First-principles data

With DFT (r2SCAN), we obtain for HfCu4In intermetallic in P6_3mc an average volume per atom of 14.4 Å^3/atom.
Calculations on Cu(111) at 400 °C and 100 Pa with RPBE yield an energy change of the most favourable swap with the second atomic layer of 0.00 eV and an E_act for O + H of 1.06 eV.
Calculations on the (001) face of SrPd2As2 (strontium palladium arsenide) in P4/mmm with DFT (r2SCAN) yield a work function φ of 2.54 eV.
Calculations on MoTe2: monolayer MoTe2 with 3 Mo added, structure 2cc7e6 with PBEsol yield an energy difference ΔE with respect to the starting configuration of -0.65 eV.
With DFT (r2SCAN), we obtain for Bi2WO6 in Aea2 a theoretical smallest direct gap of 2.52 eV.
With DFT (r2SCAN), we obtain for Re47Pb intermetallic in P-62m an average volume per atom of 14.8 Å^3/atom.
Calculations on LaZn3P3 (lanthanum zinc phosphide) in P6_3/mmc with r2SCAN+rVV10 yield a ρ_calc of 5.02 g/cm^3, an E_compound − E_competing phases of 15 meV/atom and a cohesive energy of 3.59 eV per atom.
With DFT (r2SCAN), we obtain for BaNiSi2 (barium nickel silicide) in Cmcm a formation enthalpy of -0.37 eV per atom.
With an optimally tuned hybrid with spin-orbit coupling, we obtain for As1 F9 Pb1 in C2/c a theoretical VBM–CBM gap of 4.92 eV.
With DFT (r2SCAN), we obtain for Na5LuMo4O16 (sodium lutetium molybdenum oxide) in I4_1/a a theoretical VBM–CBM gap of 4.20 eV.
Calculations on the (001) face of CaSm2SnC (calcium samarium tin carbide) in P4/mmm with RPBE yield an E_ads(N) from RPBE of -1.27 eV.
Calculations on LaPt intermetallic in Fm-3m with DFT (PBE) yield a ρ_calc of 10.14 g/cm^3, an E_compound − E_competing phases of 33 meV/atom, a cohesive energy of 6.02 eV per atom and an electronic density of states at the Fermi level N(EF) of 0.55 per eV per atom.
With DFT (PBEsol), we obtain for H_{i} in Co2BeSi (cobalt beryllium silicide) in Fm-3m a H binding energy (one added atom) of -1.36 eV, an effective volume of one added hydrogen atom of 3.5 Å^3 and a ΔM_tot of the cell on adding one H atom of 0.00 μ_B.
Calculations on the (110) face of YZrTe (yttrium zirconium telluride) in I4/mmm with r2SCAN+rVV10 yield a surface energy γ of 1.34 J m-2.
With DFT (r2SCAN), we obtain for epsilon-copper(I) antimonide a ρ_calc of 8.90 g/cm^3, an E_compound − E_competing phases of 101 meV/atom, a cohesive energy of 3.46 eV per atom and an electronic density of states at the Fermi level N(EF) of 0.25 per eV per atom.
Calculations on the (11-20) face of BaPt2 intermetallic in P6/mmm with DFT (PBE) yield a surface energy γ of 1.07 J m-2.
With hybrid DFT (HSE06), we obtain for Cl1 Li4 N1 in R-3m a theoretical smallest direct gap of 3.04 eV.
With DFT (PBE), we obtain for the (0001) face of KZnSb (potassium zinc antimonide) in P6_3/mmc (another termination) (remark: may be polar) a surface energy γ of 0.56 J m-2.
Calculations on LaInS3 (lanthanum indium sulfide) in Pnma with DFT (r2SCAN) yield an average volume per atom of 22.2 Å^3/atom.
Calculations on LaCuAs2 in Fmm2 with DFT (r2SCAN) yield a formation enthalpy of -1.00 eV per atom.
Calculations on GaIn3As4 (ε = −1%) with golden rule with model ε(q) on k·p from HSE with spin-orbit coupling, exact exchange interpolated by composition yield a direct electron Auger coefficient Cn (log10) of -28.17 cm⁶/s.
With r2SCAN, we obtain for 4H-SiC, doped with 10^18.4 cm⁻³ Al, grown at 1900 °C with anion share 0.8 a log10 of the free hole concentration p in cm⁻³ of 17.75, an acceptor binding energy of 0.160 eV, a log₁₀(compensating charge density/cm⁻³) of 12.78 and a thermodynamic supersaturation of -1.47 eV.
Calculations on InP doped to 10^16.8 cm⁻³ with zinc and grown at 620 °C with the anion chemical potential a fraction 0.8 of the way from the anion-poor to the anion-rich limit with HSE (33% exact exchange) defect and phase energies in mass action yield a thermodynamic supersaturation of -0.156 eV.
With DFT (r2SCAN), we obtain for Hf4 N1 S1 in P-6m2 a maximum local moment m_max of 0.11 μ_B and a magnitude of the spin polarization at the Fermi level of 5 %.